First-principles data

formula & space group & theory & remark & CBM effective mass [m0] \\
\hline
HgKN3O6 & R3, No. 146 & HSE06 & doubtful: two programs disagree under PBEsol & 0.48 \\
ScAgOSe & P4/nmm & r2SCAN & - & 0.28 \\